Simulation summary

| Formula | Symmetry | Case | Functional | Remark | Specific surface energy [J m-2] | experimental value |
|---|---|---|---|---|---|---|
| orthorhombic Al2GaAs2Sb(010) slab | Imm2 | 12.4 Å film | DFT-HSE06 | - | 0.82 | - |
| monoclinic CoMg4(001) slab | C2/c | 11.7 Å film | LDA+SOC | doubtful: it includes the strain energy of another functional's geometry | 0.91 | - |
| CaPdAuGa2 | P4/nmm | (100) surface, 6.3 Å film | r2SCAN+rVV10 | - | 1.22 | - |
| rhombohedral ZrBaO3(10-10) slab | R-3c | 3.4 Å film | rigid-ion Morse (force field) | doubtful | 1.99 | - |
| tetragonal La2O(110) slab | P4/mmm | 10.2 Å film | r2SCAN+SOC | doubtful: it includes the strain energy of another functional's geometry | 0.70 | - |
| triclinic Mo9Ta2(100) slab | P-1 | 15.5 Å film | PET-MAD-S 1.6 (machine-learned potential) | - | 3.28 | - |
| orthorhombic CdMgS2(100) slab | Pna2_1 | 7.1 Å film | PET-OMat-S (machine-learned potential) | - | 0.40 | - |
| Fe2NiGa | I4/mmm | (100) surface, 5.2 Å film | DFT-r2SCAN | doubtful: it includes the strain energy of another functional's geometry | 2.04 | - |
| cubic RhMgSb(110) slab | F-43m | 8.7 Å film | HISS | doubtful: it includes the strain energy of another functional's geometry | 1.00 | - |
| rhombohedral SnPbSSe(11-20) slab | R3m | 8.4 Å film | MACE-MPA-0 (machine-learned potential) | doubtful: the cells may differ in a second way, such as a distortion that only some of them made, so their differences needn't come from the stated change | 0.15 | - |
| Co | Fm-3m | (111) surface, 4.0 Å film | DFT-HSE06 | doubtful: it includes the strain energy of another functional's geometry | 2.26 | Co (Fm-3m): mean surface energy 2.282 J/m² (high temperature, near melting point) |
| rhombohedral Zn6Ti(0001) slab | R-3m | 20.7 Å film | SevenNet-0 (machine-learned potential) | - | 0.73 | - |
| SrAg2Te2 | C2/c | (001) surface, 6.8 Å film | DFT (LDA) | doubtful: it includes the strain energy of another functional's geometry | 0.29 | - |
| tetragonal In3La5(101) slab | I4/mcm | 11.0 Å film | PET-MAD-S 1.6 (machine-learned potential) | - | 0.84 | - |
| tetragonal Sn2Ag2Ba(100) slab | I4/mmm | 7.2 Å film | MS-B86bl | doubtful: it includes the strain energy of another functional's geometry | 0.69 | - |
| In2Al3Sb5 | I-4m2 | (100) surface, 6.7 Å film | PET-MAD-S 1.6 (machine-learned potential) | - | 0.59 | - |
| Pb3SSe2 | P21/m | (010) surface, 8.5 Å film | SevenNet-0 (machine-learned potential) | - | 0.21 | - |
| monoclinic BiAuO2(010) slab | P2_1/m | 10.9 Å film | DFT-HSE06 | - | 0.32 | - |
| KAuBr3 | C2/m | (100) surface, 5.4 Å film | DFT-HSE06 | doubtful: it includes the strain energy of another functional's geometry | 0.12 | - |
| tetragonal Sn2BaGe2(100) slab | I4/mmm | 4.9 Å film | mBEEF | doubtful: it includes the strain energy of another functional's geometry | 0.40 | - |
| orthorhombic MnCaOS(100) slab | Cmc2_1 | 7.5 Å film | DFT-PBEsol | not the ground state; doubtful: the cells may differ in a second way, such as a distortion that only some of them made, so their differences needn't come from the stated change | 0.69 | - |
| Rb2NaNiF6 | Fm-3m | (110) surface, 11.8 Å film | SevenNet-l3i5 (machine-learned potential) | - | 0.36 | - |
| trigonal BaSrZn2SiSn(11-20) slab | P3m1 | 6.7 Å film | DFT-r2SCAN | - | 0.87 | - |
| orthorhombic Ru2WV3(010) slab | Cmmm | 6.4 Å film | DFT (LDA) | doubtful: it includes the strain energy of another functional's geometry | 3.43 | - |